Computed values

HSE06 run on Ba2SrZr2PbO9 (P-3m1) finished: formation energy = -2.88 eV atom⁻¹
MACE-MPA-0 (machine-learned potential) run on SrCd6Zn4 (P-6m2) finished: formation energy = -0.10 eV atom⁻¹
r²SCAN run on MnIrCoGe (F-43m) finished: formation energy = -0.36 eV atom⁻¹
PET-MAD-S 1.6 (machine-learned potential) run on SbSe2 (P-3m1) (remark: doubtful: it includes the strain energy of another functional's geometry) finished: formation energy = -0.17 eV atom⁻¹
BLYP run on Ta5WRu6 (Immm) (remark: doubtful: it includes the strain energy of another functional's geometry) finished: formation energy = -0.29 eV atom⁻¹
r²SCAN run on Cd7STe6 (R3m) finished: formation energy = -0.57 eV atom⁻¹
rVV10 run on HfTiSe2Te2 (Cm) finished: formation energy = -0.93 eV atom⁻¹
GGA-PBEsol run on MgTa2S4 (Imm2) finished: formation energy = -1.27 eV atom⁻¹
HSE06 run on Zn3As2 (zinc arsenide) (P-3m1) (remark: doubtful: it includes the strain energy of another functional's geometry) finished: formation energy = -0.12 eV atom⁻¹ [experiment: Zn3As2 (phase not stated): formation enthalpy = -133.89 kJ/mol (single crystal, 298.15 K)]
GAM run on ScInSeTe2 (R-3m), ordered R-3m structure with 0% unlike-atom pairs (remark: doubtful: it includes the strain energy of another functional's geometry) finished: formation energy = -0.45 eV atom⁻¹
rev-vdW-DF2 run on NbTiPt2S8 (C2/m) (remark: doubtful: it includes the strain energy of another functional's geometry) finished: formation energy = -0.92 eV atom⁻¹
r2SCAN+D3(BJ) run on MgSnO2 (I4mm) finished: formation energy = -2.07 eV atom⁻¹
r2SCAN+SOC run on In4AlN3P2 (Cm) (remark: doubtful: it includes the strain energy of another functional's geometry) finished: formation energy = -0.28 eV atom⁻¹
r²SCAN run on Y4HfZr3O14 (R-3m) finished: formation energy = -3.87 eV atom⁻¹
r2SCAN+rVV10 run on Lu4Sc2CoO12 (P1) (remark: doubtful: it includes the strain energy of another functional's geometry) finished: formation energy = -3.20 eV atom⁻¹
AM05 run on BiTaO4 (bismuth tantalate) (I41/amd) finished: formation energy = -2.04 eV atom⁻¹
MACE-MPA-0 (machine-learned potential) run on V7Rh (I4/mmm) finished: formation energy = -0.16 eV atom⁻¹
SOGGA11 run on V7Pt (I4/mmm) (remark: doubtful: it includes the strain energy of another functional's geometry) finished: formation energy = -0.23 eV atom⁻¹
optB88-vdW run on Mo2W2S5Te3 (P3m1) (remark: doubtful: it includes the strain energy of another functional's geometry) finished: formation energy = -0.61 eV atom⁻¹
LDA run on CaInF6 (Fm-3m) finished: formation energy = -2.80 eV atom⁻¹
GGA-PBEsol run on Ca3Sc2O7 (I4/mmm) finished: formation energy = -2.80 eV atom⁻¹
HSE06 run on KYSiSe2S2 (P21) finished: formation energy = -1.48 eV atom⁻¹
PET-OMat-S (machine-learned potential) run on Pb2MgSn2Te5 (R-3m) finished: formation energy = -0.43 eV atom⁻¹
r²SCAN run on EuNi4Sb2 (P42/mnm) finished: formation energy = -0.34 eV atom⁻¹